First-principles data

According to r2SCAN, W substituting for Al at the Σ5 (310)[001] symmetric tilt grain boundary in CsCl-type NiAl (3.86 solute atoms per nm²) (remark: the solute changed the boundary's structure) has a shortest W-Ni distance of 2.51 Å, a shortest W-Al distance of 2.80 Å, a shortest W-W distance of 2.86 Å and an expansion normal to the boundary, relative to the clean one of 0.02 Å.